Computed values

r2SCAN+D3(BJ) run on ZrTiP2O (space group No. 12) finished: volume per atom = 17.0 Å3/atom
r2SCAN+D3(BJ)-ATM run on In2GaAlSb4 (space group No. 38) finished: harmonic mean of the directional hole effective masses = 0.068 m_0, mixing energy relative to In3AlSb4 and Ga3AlSb4 in the Amm2 structure = 6.665 meV/atom
MACE-MPA-0 (machine-learned potential) run on CdMgZnSSe2 (space group No. 9), -1.5% uniaxial strain parallel to [010] finished: volume per atom = 25.5 Å3/atom
optB88-vdW run on ZrAgAl2 (space group No. 123) finished: volume per atom = 18.1 Å3/atom